Simulation summary

r²SCAN on HSE06 geometries run on AlN (aluminium nitride), S substitutional on N paired with a missing Al atom, charge 0, spin 1, about Cs symmetry, nucleus: Al with 4 N at 1.88 to 1.89 Å, 1.88 Å from the atom with the most spin, mean of 2 alike (remark: the isotropic part lacks core polarization) finished: isotropic ²⁷Al hyperfine coupling a = -15.2 MHz, axial ²⁷Al hyperfine coupling b (A∥ = a + 2b) = 0.40 MHz
r²SCAN on HSE06 geometries run on alpha-Al2O3 in R-3c, Ir on Al's site, charge +3, spin 3/2, about C3 symmetry, nucleus: Al with 6 O at 1.78 to 2.12 Å, 2.92 Å from the atom with the most spin, mean of 3 alike (remark: the isotropic part lacks core polarization) finished: isotropic ²⁷Al hyperfine coupling a = 2.48 MHz, axial ²⁷Al hyperfine coupling b (A∥ = a + 2b) = 0.91 MHz